Simulation summary

Compound & Case & Functional & Result \\
\hline
solid Rh(C6H8)(C5H4Me) (C6H8 has SMILES C1=CCCC=C1) & hypothetical molecular crystal isostructural with its iridium counterpart, space group P21/c, 4 formula units per primitive cell & rev-vdW-DF2 & average Rh–C bond length 2.191 Å; nearest C–H distance between neighboring molecules 2.73 Å; shortest intermolecular H···H distance 2.29 Å; shortest intermolecular C···C distance 3.56 Å; nearest Rh–C distance between neighboring molecules 4.26 Å \\
solid Rh(C15H21Si) (C15H21Si has SMILES CC1=C(C)C(C[Si](C)(C)c2ccc[cH-]2)=C1C) & hypothetical molecular crystal isostructural with its cobalt counterpart, space group P1̄, 4 formula units per primitive cell & rev-vdW-DF2 & average Rh–C bond length 2.181 Å; nearest C–H distance between neighboring molecules 2.52 Å; nearest Si–H distance between neighboring molecules 3.22 Å; shortest intermolecular H···H distance 2.25 Å; nearest Rh–C distance between neighboring molecules 3.99 Å \\